DFT results

Within PBEsol, Sr_Ba (site 1 of 2) in trigonal ZnFe2Ba3O9 (P-3m1, No. 164) (site fraction 1/6) (remark: doubtful: two programs disagree under PBEsol) is found to have a substitution energy of -0.16 eV.
Ir_Ru (site 1 of 2) in tetragonal Ru3Hf5 (P4/mmm, No. 123) (site fraction 1/12) was studied in r2SCAN+SOC (remark: doubtful: it includes the strain energy of another functional's geometry), where its substitution energy equals -0.62 eV.
Zn_Al in hexagonal AlAuNb (P-6m2, No. 187) (site fraction 1/12) was studied in PBEsol, where its substitution energy equals 0.54 eV.
Pb_In in monoclinic InAu2Ni2 (C2/c, No. 15) (site fraction 1/6) was studied in PBEsol, where its substitution energy equals 0.87 eV.
Within r2SCAN+rVV10+SOC, In substituting for Ge in GeSb4Se4 (P-3m1) (1 in 4) (remark: doubtful: it includes the strain energy of another functional's geometry) is found to have a substitution energy of -0.72 eV.
Within r2SCAN+rVV10, Zn_Ti in B11 AuTi (P4/nmm, No. 129) (site fraction 1/16) is found to have a substitution energy of 1.14 eV.
Mg_Ag in cubic FeAgRb2F6 (Fm-3m, No. 225) (site fraction 1/4) was studied in PBEsol (remark: not the ground state; doubtful), where its substitution energy equals -5.27 eV.
Sb_Te (site 2 of 3) in tetragonal Cd3SeTe2 (P-4m2, No. 115) (site fraction 1/8) was studied in r2SCAN+rVV10+SOC (remark: doubtful: it includes the strain energy of another functional's geometry), where its substitution energy equals 1.67 eV.
Within PBEsol, Mn substituting for Ni in BiNiF6 (R-3) (1 in 4) is found to have a substitution energy of -3.73 eV.
Au_Sn in orthorhombic calcium orthostannate (Ca2SnO4) (Pbam, No. 55) (site fraction 1/4) was studied in optB86b-vdW (remark: doubtful: it includes the strain energy of another functional's geometry), where its substitution energy equals 5.69 eV.
Within SevenNet-0 (machine-learned potential), Ga_Si in cubic AlCo2Si (Fm-3m, No. 225) (site fraction 1/8) is found to have a substitution energy of 0.45 eV.
Within PET-OMat-S (machine-learned potential), Fe_Mn in cubic Co2Mn (Fd-3m, No. 227) (site fraction 1/8) is found to have a substitution energy of 0.19 eV.
Within rVV10, N_O (site 1 of 3) in monoclinic USeO5 (P21/m, No. 11) (site fraction 1/20) is found to have a substitution energy of 4.51 eV.
Within vdW-DF2, Al_In in orthorhombic InCo2Y (Pmma, No. 51) (site fraction 1/8) (remark: doubtful: it includes the strain energy of another functional's geometry) is found to have a substitution energy of -0.46 eV.
Within PBEsol, In_Al (8-fold site) in tetragonal Al2Co2Ir2MnHf (P-4m2, No. 115) (site fraction 1/8) is found to have a substitution energy of 1.88 eV.
Within HSE06, Sr_Ba (6-fold site) in rhombohedral Ba3SeO6 (R-3, No. 148) (site fraction 1/9) (remark: doubtful: it includes the strain energy of another functional's geometry) is found to have a substitution energy of -0.66 eV.
Within HSE06, Se_V in tetragonal V2WO6 (P42/mnm, No. 136) (site fraction 1/8) (remark: doubtful: it includes the strain energy of another functional's geometry) is found to have a substitution energy of 7.99 eV.
P_Te (next to 5 Pb and 1 Sn) in rhombohedral SnPb6Te7 (R-3, No. 148) (site fraction 1/14) was studied in HSE06 (remark: doubtful: it includes the strain energy of another functional's geometry), where its substitution energy equals 1.73 eV.
Se_N in δ-tungsten mononitride (P-6m2, No. 187) (site fraction 1/18) was studied in PET-OMAD-S (machine-learned potential), where its substitution energy equals 4.24 eV.
Sr substituting for In in chalcopyrite CuInS2 (I-42d) (1 in 8) was studied in r2SCAN+D4+SOC (remark: doubtful: it includes the strain energy of another functional's geometry), where its substitution energy equals -1.54 eV.
Na substituting for Ni in L10 NiPt (P4/mmm) (1 in 16) was studied in PET-OMat-S (machine-learned potential), where its substitution energy equals 0.87 eV.
V substituting for Mo in MoCu (P4/mmm) (1 in 16) was studied in LDA (remark: doubtful: it includes the strain energy of another functional's geometry), where its substitution energy equals -0.33 eV.
Within r2SCAN+D3(BJ), S_Te in tetragonal Nb2Te (P4/nmm, No. 129) (site fraction 1/8) is found to have a substitution energy of -1.39 eV.
Sb_Ta in AlTa2C MAX phase (site fraction 1/16) was studied in r2SCAN, where its substitution energy equals 5.27 eV.